The Al_W-O_i pair in W [Im-3m, No. 229] (4.78 Å pair in a 108-site cell, 1 host atom common to both first shells, O–W coordination number 4) was studied in r²SCAN (remark: not checked against measurements; the interaction reaches far, so further shells and periodic images may matter), where its Eb (positive if bound) equals 0.266 eV. Within RPBE on r2SCAN+rVV10 geometries, one Li atom on free-standing pristine monolayer 1H-MoS2, at 6% biaxial tension (remark: the same calculation in r2SCAN+rVV10 missed its lab check) is found to have a −ΔE_ads at the most stable site, relative to the free atom of 2.24 eV and an energy at the top of the pass-through barrier, relative to the atom far from the sheet of 0.86 eV. Within RPBE on rescaled r2SCAN geometries, the Cu-C pair (Cu on Co's site and interstitial C) in Co [Fm-3m] (108-site supercell) (remark: not checked against measurements) is found to have a binding energy Eb in the most energetically favorable arrangement identified (positive values indicate attraction) of 0.048 eV. Within RPBE on rescaled r2SCAN geometries, the Ti-Cl pair (Ti on Ru's site and Cl off-centre on a vacant Ru site) in Ru [P63/mmc] (96-site supercell) (remark: the same calculation in r2SCAN missed its lab check on indium's pairs in Cu and Ag; may include binding to the vacancy beside Cl) is found to have a binding energy Eb in the most energetically favorable arrangement identified (positive values indicate attraction) of 0.340 eV. Within r²SCAN, the Cu_Mo-H_i pair in Mo [Im-3m, No. 229] (3.60 Å pair in a 108-site cell, 1 host atom common to both first shells, H–Mo coordination number 4) (remark: not checked against measurements) is found to have an Eb (positive if bound) of 0.057 eV. Within RPBE on rescaled r2SCAN geometries, the Ru-O complex (substitutional Ru and off-center substitutional O on two Ni sites) in NiAl [Pm-3m, No. 221] (CsCl prototype, 108 sites in the supercell, d = 4.15 Å, site distance 4.05 Å, common host neighbours: 1, 4 Al + 1 Ni around O) (remark: not checked against measurements; may include binding to the vacancy beside O) is found to have an Eb (positive if bound) of 0.106 eV. lone Ta adatom on a suspended 1H-MoS2 sheet, one layer thick, strained 6% in biaxial tension, with two nearest S vacancies on opposite surfaces was studied in r2SCAN+rVV10 (remark: this method missed its lab check), where its −ΔE_ads at the most stable site, relative to the free atom equals 8.11 eV, its energy at the top of the pass-through barrier, relative to the atom far from the sheet equals -6.80 eV, its E_f at the lowest-energy site (μ_Ta = bulk Ta) equals 0.19 eV, its ΔETS for passing through the sheet (ref. bulk Ta) equals 1.50 eV, its energy of the lowest-energy site referenced to the adatom on the pristine sheet equals -1.75 eV and its energy change from an adatom on the pristine sheet to the transition state for crossing the sheet equals -0.44 eV. one Si atom on free-standing graphene with a six-atom hole (one ring) whose 6 rim atoms are replaced by O was studied in r2SCAN+rVV10 (remark: barely checked against measurements), where its E(host) + E(free atom) − E(host + atom) at the lowest-energy site equals 2.78 eV. Within r2SCAN+rVV10, one Na atom on free-standing monolayer 1H-MoS2 with two S vacancies, one in each face and as close as they can be, at 4% biaxial tension (remark: this method missed its lab check) is found to have a −ΔE_ads at the most stable site, relative to the free atom of 2.74 eV, an E_f at the lowest-energy site (μ_Na = bulk Na) of -1.60 eV and an energy of the lowest-energy site referenced to the adatom on the pristine sheet of -0.60 eV. one Ga atom on free-standing monolayer 1H-MoSe2 with one Mo vacancy was studied in r2SCAN+rVV10 (remark: this method missed its lab check), where its −ΔE_ads at the most stable site, relative to the free atom equals 5.25 eV, its E_f at the lowest-energy site (μ_Ga = bulk Ga) equals -2.22 eV and its energy of the lowest-energy site referenced to the adatom on the pristine sheet equals -4.01 eV. The Ti_Rh-H_i pair in Rh [Fm-3m, No. 225] (3.31 Å pair in a 108-site cell, 3 host atoms common to both first shells, H–Rh coordination number 6) was studied in PBEsol on rescaled r2SCAN geometries (remark: not checked against measurements), where its Eb (positive if bound) equals 0.045 eV. The Cu_Ru-C_i pair in RuAl [Pm-3m, No. 221] (CsCl structure type, 108-site supercell model, r = 2.25 Å, 4 common host neighbors, C next to 2 Al and 3 Ru) was studied in r²SCAN (remark: not checked against measurements), where its Eb (positive if bound) equals -0.359 eV.